compound, space group, theory, remark, result
BaSrSn, "F-43m, #216", PET-OMat-S (machine-learned potential), -, shear modulus (VRH average) 11.32 GPa; Young's modulus (Voigt–Reuss–Hill average) 28.96 GPa; elastic tensor component C11 44.67 GPa; elastic tensor component C12 10.47 GPa; elastic tensor component C44 8.54 GPa; Voigt-Reuss-Hill Poisson ratio ν_VRH 0.279
FeCu3Si6N6, "P-31m, #162", PBEsol+DMFT, -, max. long-lived d moment (PM state) 0.036 Bohr magnetons; maximum instantaneous local moment of a d shell 1.395 Bohr magnetons; mass enhancement m*/m 1.002
V4InC2Sb, "P-6m2, #187", SevenNet-0 (machine-learned potential), without LO-TO splitting, top zone-centre optical mode 543 cm^-1
Mg2AuAlTe4, I-42m, PET-OMAD-S (machine-learned potential), -, compression modulus 43 GPa